DFT results

r²SCAN on r²SCAN+rVV10 geometries predicts that intact adsorbed AlCl3 on Ru(0001)-(2×2) with 0.25 ML of O in hcp sites (coverage 0.99 × 10¹⁴ cm⁻²) has a work function after adsorption of 5.91 eV.